Computed values

1. wurtzite ZnO in P63mc, Cu on Zn's site, charge +1, spin 1, about C1 symmetry, nucleus: Zn with 4 O at 1.95 to 2.04 Å, 3.27 Å from the atom with the most spin: PBEsol on HSE06 geometries CQ(⁶⁷Zn) 9.75 MHz, Voronoi spin population of the atom 0.010 electrons